[r2SCAN molecular dynamics] graphite cut parallel to the (0001) plane, one impact of a neutral 5 eV Ar atom, target at 0 K, bombarded at 45° to the normal, line of incidence 2.00 and 1.01 Å from two C atoms in the top surface plane, when the incident particle experiences the largest force (remark: the total energy wasn't well conserved; one trajectory, not a mean): projectile kinetic energy = 2.61 eV
[r2SCAN+rVV10] H-covered Si(111), reaction SiCl4(g) + H* → SiCl3* + HCl(g) (exchange with a surface group; the two bonds swap partners) at a surface Si atom, 1.15 nm² cell (remark: its k-points omit Γ, so the gap may be too wide): position of the slab's highest filled level on the vacuum scale prior to the reaction step = -5.00 eV, pre-reaction slab LUMO (vs. vacuum) = -3.74 eV, post-reaction HOMO level of the slab relative to E_vac (any gaseous by-product removed) = -5.32 eV